Simulation summary

epsilon-W₂C, (0001) surface, top layer half a layer of C, then 3 W / r²SCAN / isotropic part of the surface stress tensor (positive for tension): 2.3 N/m
C14 TiZn₂, (101̄1) surface, top layer half a layer of Zn, then 2 Zn / r²SCAN / isotropic part of the surface stress tensor (positive for tension): 1.7 N/m
AuRhS₂ (R3̄m), (011̄2) surface, top layer S, then AuRh / r²SCAN / isotropic part of the surface stress tensor (positive for tension): 0.2 N/m
cubic SrTiO₃ (Pm3̄m), (100) surface, top layer half a layer of TiO₂, then SrO / r²SCAN / isotropic part of the surface stress tensor (positive for tension): 1.8 N/m
LaRhIn₅ (P4/mmm), (100) surface, top layer half a layer of In, then LaRhIn₂ / r²SCAN / isotropic part of the surface stress tensor (positive for tension): 1.1 N/m
GdNiGe₃ (Cmmm), (010) surface, top layer 2 Ge, then Ni / r²SCAN / isotropic part of the surface stress tensor (positive for tension): 1.4 N/m
9M-BaIrO₃, (010) surface, top layer half a layer of O, then BaIrO / r²SCAN / isotropic part of the surface stress tensor (positive for tension): 0.0 N/m
Ag2PdIrF8 (P-1), (010) surface, ending in Ag over F / r²SCAN / isotropic part of the surface stress tensor (positive for tension): -0.3 N/m